NV⁻ in diamond at (+0.6, +0.6, 0)% strain, 3% ¹³C was studied in PBE (216 sites) and PyCCE, where its contact coupling a of ¹³C at C1 equals 116 MHz, its nuclear memories per centre equals 1.06 and its Ramsey time T2* equals 0.489 µs.